Calculated properties

1. C4H5BrClN3 (space group P-1), +3% biaxial strain in the (001) plane: rVV10 (remark: doubtful) reciprocal of the direction-averaged inverse hole effective mass 2.042 mₑ
2. GaScAl2N4 (space group I-4m2): optB86b-vdW reciprocal of the direction-averaged inverse hole effective mass 0.440 mₑ
3. Ge₆SnSi₃C₆ (space group No. 6): TASK (remark: doubtful) reciprocal of the direction-averaged inverse hole effective mass 0.351 mₑ
4. PbCd₂SSe₂ (space group No. 8): HSE (remark: doubtful) reciprocal of the direction-averaged inverse hole effective mass 0.957 mₑ
5. CsNa₂TaSe₃O (space group No. 8): LAK reciprocal of the direction-averaged inverse hole effective mass 1.237 mₑ
6. SrO2 (space group Pa-3): TM reciprocal of the direction-averaged inverse hole effective mass 1.698 mₑ
7. KF5 (space group I41/amd): optB88-vdW reciprocal of the direction-averaged inverse hole effective mass 0.538 mₑ
8. C₂₂H₁₂Te₄ (space group No. 2): rVV10 (remark: doubtful: two programs disagree under rVV10) reciprocal of the direction-averaged inverse hole effective mass 2.990 mₑ
9. C₆H₃I₃ (space group No. 19), at 4.5 GPa: r2SCAN+D3(BJ) reciprocal of the direction-averaged inverse hole effective mass 1.058 mₑ
10. In3Ga4P6As (space group Cm), -2.25% biaxial strain in the (100) plane, other dimensions held: r²SCAN reciprocal of the direction-averaged inverse hole effective mass 0.218 mₑ, total energy per atom referenced to zero strain 14.41 meV atom⁻¹, average in-plane stress (tensile positive) -4.601 GPa
11. Ga₃Al₃Sb₂PAs₃ (space group No. 8), uniaxial [100] strain of -1.5%: GGA-PBEsol reciprocal of the direction-averaged inverse hole effective mass 0.153 mₑ, total energy per atom referenced to zero strain 1.798 meV atom⁻¹, tension-positive uniaxial stress -1.525 GPa
12. KAg₂PCl₆ (space group No. 146), (0001)-plane biaxial strain: +1%: vdW-DF2 (remark: doubtful) reciprocal of the direction-averaged inverse hole effective mass 2.023 mₑ
13. Ge₂PN₃ (space group No. 4): GGA-PBEsol reciprocal of the direction-averaged inverse hole effective mass 0.525 mₑ, median energy of optical transitions 4.088 eV
14. anticotunnite lithia: PBEsol+D3(BJ) (remark: doubtful) reciprocal of the direction-averaged inverse hole effective mass 1.496 mₑ
15. magnesium metavanadate (MgV₂O₆) (space group No. 162): r²SCAN reciprocal of the direction-averaged inverse hole effective mass 1.368 mₑ
16. MgHg4Zn2S7 (space group Imm2): GGA-PBEsol reciprocal of the direction-averaged inverse hole effective mass 0.161 mₑ
17. InGa7Se7S (space group P3m1): LDA reciprocal of the direction-averaged inverse hole effective mass 0.226 mₑ
18. lithium azide (LiN₃) (space group No. 166): GGA-PBEsol (remark: doubtful) reciprocal of the direction-averaged inverse hole effective mass 2.012 mₑ
19. NOBrF4 (space group I4cm), at 1 GPa: PBEsol+D3(BJ) (remark: doubtful) reciprocal of the direction-averaged inverse hole effective mass 5.210 mₑ
20. CsLuCl₂Br₂ (space group No. 160), at 1.5 GPa: AM05 reciprocal of the direction-averaged inverse hole effective mass 1.683 mₑ
21. CsRbSrH₄ (space group No. 63): r²SCAN reciprocal of the direction-averaged inverse hole effective mass 1.450 mₑ, Voigt–Reuss–Hill shear modulus 10.36 GPa, VRH-averaged elastic modulus E 25.56 GPa, isotropic Poisson ratio (VRH) 0.234, aggregate compressional wave velocity VP 3.199 km/s
22. γ-tellurium(IV) oxide (space group No. 19): mBJ reciprocal of the direction-averaged inverse hole effective mass 3.323 mₑ, median energy of optical transitions 7.682 eV
23. Sr₂ScAuO₆ (space group No. 225): GGA-PBEsol (remark: doubtful) reciprocal of the direction-averaged inverse hole effective mass 2.174 mₑ
24. SnSeO (space group No. 144), (0001)-plane biaxial strain: -1%: r²SCAN reciprocal of the direction-averaged inverse hole effective mass 1.358 mₑ, total energy per atom referenced to zero strain 0.757 meV atom⁻¹, average in-plane stress (tensile positive) -0.356 GPa
25. SrGeCl₆ (space group No. 225): PBEsol+D3(BJ)-ATM (remark: doubtful) reciprocal of the direction-averaged inverse hole effective mass 2.027 mₑ
26. strontium squarate (SrC₄O₄) (space group No. 141): GGA-PBEsol (remark: doubtful) reciprocal of the direction-averaged inverse hole effective mass 2.928 mₑ
27. gamma-lead tetragermanate: r²SCAN (remark: doubtful) reciprocal of the direction-averaged inverse hole effective mass 2.991 mₑ
28. Hg₃Mg₅S₇Se (space group No. 156), (0001)-plane biaxial strain: -1%: rSCAN reciprocal of the direction-averaged inverse hole effective mass 0.487 mₑ
29. Ca₂ScBiO₆ (space group No. 225): r²SCAN (remark: doubtful) reciprocal of the direction-averaged inverse hole effective mass 1.200 mₑ
30. C₁₄H₁₄Cl₂N₂OZn (space group No. 2), at 1 GPa: r²SCAN (remark: doubtful) reciprocal of the direction-averaged inverse hole effective mass 1.801 mₑ
31. MgBe₄SSe₄ (space group No. 160), (10-10)-plane biaxial strain: +3%: GGA-PBEsol reciprocal of the direction-averaged inverse hole effective mass 0.546 mₑ, total energy per atom referenced to zero strain 14.78 meV atom⁻¹, average in-plane stress (tensile positive) 4.275 GPa
32. Rb2PbBr2I2 (space group I4/mmm): WC reciprocal of the direction-averaged inverse hole effective mass 0.284 mₑ, elastic constant C11 46.56 GPa, elastic constant C12 5.16 GPa, elastic constant C13 7.16 GPa, elastic constant C33 31.01 GPa